a (1 1 0)-oriented Al2SbBi surface (No. 122) (4.4 Å film) was studied in PBEsol, where its surface energy γ equals 0.5 J/m².